First-principles data

[PBEsol on HSE06 geometries] m-hafnium oxide, lutetium–aluminum defect pair (Lu_Hf–Al_Hf), charge -1, spin 1/2, about C1 symmetry, nucleus: Lu with 7 O at 2.13 to 2.57 Å, part of the defect, 2.57 Å from the atom with the most spin (remark: this charge is never the stable one): Voronoi spin population of the atom = 0.013 electrons
[hybrid DFT (HSE06)] beta-Si3N4 (P63/m), P on Si's site next to interstitial O, net spin 0 μB at charge +1 and 1 μB at charge 0, in a metastable form at charge 0 (remark: the pair isn't bound at some charges; such values missed their lab check): emission FWHM at 0 K for hole capture in charge state 0 = 0.81 eV